Calculated properties

Compound; Space group; Theory; Remark; Heat of formation [eV atom⁻¹]
AgInW2O8; I-4; r2SCAN meta-GGA; doubtful: it includes the strain energy of another functional's geometry; -1.9
Sb10Te3; R-3m; PBE+D3(BJ); -; 0.0